Crystal  Symmetry  Method  Result
TiAgB  No. 164  PBEsol+DMFT  largest lasting moment of a d shell in the paramagnet 0.113 μB; largest instantaneous moment of a d shell 1.593 μB; mass enhancement of the quasiparticles 1.116
Fe6Co  No. 166  PBEsol+DMFT  largest lasting moment of a d shell in the paramagnet 1.901 μB; largest instantaneous moment of a d shell 2.399 μB